Computed values

crystal & system & theory & remark & result \\
\hline
amorphous In-Ga-Zn oxide (In:Ga:Zn = 5:1:3) & In atom (bonded to 6 O; to 5 O without the defect; 3.89 Å from the defect) at an O vacancy holding two H (charge +2; as one H on metal and a hydroxyl; the missing O was bonded to 2 In and 2 Zn; nearest metals In at 1.9 Å, Zn at 2.1 Å, Zn at 2.2 Å, In at 2.6 Å and Zn at 3.7 Å) & LAK on r2SCAN geometries & such values missed their lab check, which had only other elements; a learned potential made the glass & indium-115 quadrupolar coupling C_Q 343 MHz \\
In$_2$O$_3$ in the amorphous state & In atom (bonded to 6 O; to 5 O without the defect; 2.52 Å from the defect) at interstitial H (charge -1; as a hydroxyl; nearest metals In at 2.5 Å, In at 2.7 Å, In at 2.9 Å, In at 2.9 Å and In at 3.1 Å) & HSE06 on r2SCAN geometries & such values missed their lab check, which had only other elements; a learned potential made the glass; the structure isn't a minimum in HSE06; it may ionize in a larger cell; metals trap two of the electrons, and in HSE06 such forms are almost never as stable as charge +1 & indium-115 quadrupolar coupling C_Q -143 MHz \\
amorphous In-Ga-Zn oxide (In:Ga:Zn = 3:1:1) & In atom (bonded to 5 O at 2.04 to 2.21 Å), defect-free, quenched sample 6 & LAK on r2SCAN geometries & such values missed their lab check, which had only other elements; a learned potential made the glass & indium-115 quadrupolar coupling C_Q 153 MHz \\
amorphous InGaZnO_x (In/Ga/Zn molar ratio 1/3/6) & In atom (with a share of the trapped electrons; neighbours O at 2.11, 2.19 and 2.19 Å; nearest metal Zn at 2.60 Å; 2.87 Å from the defect) at interstitial H (charge -1; as a hydroxyl; nearest metals Ga at 2.5 Å, Zn at 2.7 Å, Ga at 2.8 Å, Zn at 2.9 Å and In at 2.9 Å) & DFT (r2SCAN) & such values missed their lab check, which had only other elements; a learned potential made the glass; metals trap two of the electrons, and in HSE06 such forms are almost never as stable as charge +1; includes a lasting rearrangement of the glass & indium-115 quadrupolar coupling C_Q -378 MHz; EFG asymmetry parameter η 0.29 \\
amorphous In-Zn oxide (In:Zn = 5:1) & In atom (bonded to 6 O; 3.73 Å from the defect) at interstitial H (charge -1; as H on metal; nearest metals In at 1.9 Å, In at 1.9 Å, In at 3.2 Å, In at 3.2 Å and In at 3.5 Å) & HSE06 on r2SCAN geometries & such values missed their lab check, which had only other elements; a learned potential made the glass; usually not the lowest form at this charge; includes a lasting rearrangement of the glass & indium-115 quadrupolar coupling C_Q -234 MHz \\
amorphous InGaZnO4 of low density (5.53 g/cm³) & In atom (bonded to 4 O; to 5 O without the defect; 3.31 Å from the defect) at an O vacancy with one H 2.7 Å away (charge -1; as H on metal; the missing O was bonded to 2 In and 1 Zn; the metals nearest to the vacant site are Zn at 1.7 Å, In at 1.7 Å, In at 2.3 Å, Zn at 3.2 Å and In at 3.3 Å) & DFT (r2SCAN) & such values missed their lab check, which had only other elements; a learned potential made the glass; metals trap two of the electrons, and in HSE06 such forms are almost never as stable as charge +1; the sign means little, as η is near 1 & indium-115 quadrupolar coupling C_Q -236 MHz; EFG asymmetry parameter η 0.90 \\
amorphous indium-zinc oxide (1:2 In:Zn) & In atom (bonded to 5 O; to 6 O without the defect; 2.67 Å from the defect) at an O vacancy (charge +2; the missing O was bonded to 2 In and 2 Zn; nearest metals Zn at 2.3 Å, Zn at 2.3 Å, In at 2.7 Å, In at 3.0 Å and Zn at 3.0 Å) & HSE06 on r2SCAN geometries & such values missed their lab check, which had only other elements; a learned potential made the glass & indium-115 quadrupolar coupling C_Q 220 MHz \\
amorphous InGaZnO_x (In/Ga/Zn molar ratio 3/2/1) & In atom (bonded to 6 O; 3.33 Å from the defect) at an O vacancy with one H 3.5 Å away (charge -1; as H on metal; the missing O was bonded to 1 Ga and 3 Zn; the metals nearest to the vacant site are Zn at 1.5 Å, Ga at 1.7 Å, Zn at 2.0 Å, In at 3.3 Å and Ga at 3.5 Å) & HSE06 on r2SCAN geometries & such values missed their lab check, which had only other elements; a learned potential made the glass; metals trap two of the electrons, and in HSE06 such forms are almost never as stable as charge +1 & indium-115 quadrupolar coupling C_Q 220 MHz \\
amorphous InGaZnO_x (In/Ga/Zn molar ratio 4/1/1) & In atom (bonded to 5 O; 3.72 Å from the defect) at an O vacancy holding one H (charge +1; as H on metal; the missing O was bonded to 3 In; nearest metals In at 2.1 Å, In at 2.2 Å, In at 2.2 Å, In at 3.0 Å and In at 3.5 Å) & HSE06 on r2SCAN geometries & such values missed their lab check, which had only other elements; a learned potential made the glass & indium-115 quadrupolar coupling C_Q 305 MHz \\
amorphous indium-zinc oxide (2:1 In:Zn) & In atom (neighbours O at 2.09, 2.16, 2.19, 2.23 and 2.32 Å; H at 1.87 Å; nearest metal In at 3.00 Å; 1.87 Å from the defect) at interstitial H (charge -1; as H on metal; nearest metals In at 1.9 Å, In at 1.9 Å, In at 2.5 Å, In at 3.1 Å and In at 3.4 Å) & DFT (r2SCAN) & such values missed their lab check, which had only other elements; a learned potential made the glass; the structure isn't a minimum in HSE06; usually not the lowest form at this charge; includes a lasting rearrangement of the glass & indium-115 quadrupolar coupling C_Q -166 MHz; EFG asymmetry parameter η 0.75 \\
amorphous indium-gallium oxide (2:1 In:Ga) & In atom (bonded to 5 O at 2.04 to 2.32 Å), defect-free, quenched sample 7 & r2SCAN with semicore states & such values missed their lab check, which had only other elements; a learned potential made the glass & indium-115 quadrupolar coupling C_Q 170 MHz \\
amorphous InGaZnO_x (In/Ga/Zn molar ratio 10/1/1) & In atom (bonded to 5 O; to 6 O without the defect; 2.24 Å from the defect) at an O vacancy with one H 2.7 Å away (charge -1; as H on metal; the missing O was bonded to 3 In; the metals nearest to the vacant site are Ga at 1.6 Å, In at 2.1 Å, In at 2.1 Å, In at 2.2 Å and In at 3.9 Å) & LAK on r2SCAN geometries & such values missed their lab check, which had only other elements; a learned potential made the glass; it may ionize in a larger cell; metals trap two of the electrons, and in HSE06 such forms are almost never as stable as charge +1 & indium-115 quadrupolar coupling C_Q -253 MHz \\